DFT results

monoclinic Cs2UO2Cl4 (C2/m), biaxial ε∥ = +2.25%, (001) plane by MGGAC (remark: doubtful) -> hole mass (harmonic mean over directions) 5.610 m_e
rhombohedral InAl3BN5 (R3m) by DFT-PBEsol -> hole mass (harmonic mean over directions) 0.682 m_e
orthorhombic Al8N7As (Fmm2) by DFT (r2SCAN) (remark: doubtful) -> hole mass (harmonic mean over directions) 0.672 m_e
rhombohedral RbCuF6 (R-3) by PBEsol+D3(BJ) (remark: doubtful) -> hole mass (harmonic mean over directions) 8.359 m_e